Calculated properties

formula; symmetry; system; theory; remark; result
Ru2CuAl3; P3m1; -; PBEsol+DMFT; -; "maximum PM-phase persistent d-shell moment 0.178 μ_B; largest instantaneous d-shell magnetic moment 1.555 μ_B; ratio of the quasiparticle effective mass to the band mass 1.182"
orthorhombic Ta2RuCu; Cmmm; -; SevenNet-0 (machine-learned potential); "doubtful: it relaxed to a cell whose proportions differ from the given one's by over 8%; without LO-TO splitting"; ω_max(Γ) 201 cm-1
tetragonal Ba2Sr2P2O; I4/mmm; +1% (001) biaxial strain; GGA-PBEsol; -; softest optical mode frequency at q = 0 (negative if unstable) 39.75 cm-1
cubic CSe2; Pa-3; -; rev-vdW-DF2; -; softest optical mode frequency at q = 0 (negative if unstable) 23.55 cm-1
monoclinic CuAg4Sn; C2/m; -; BEEF-vdW; -; cell volume per atom 18.6 A^3/atom
orthorhombic PbSbNO2; Ima2; -; HSE06; -; "computed minimum direct energy gap 1.423 eV; hole eff. mass (directional harmonic avg.) 0.739 m_e"
tetragonal Au5Cu4; I4/mmm; -; r²SCAN; -; "length of lattice vector c 3.567 angstrom; ρ_calc 15.28 g/cm3; average distance from each atom to its closest neighbor 2.652 angstrom"
rhombohedral Y2Pt3Cu; R-3m; -; GGA-PBEsol; -; enthalpy of formation -0.97 eV/atom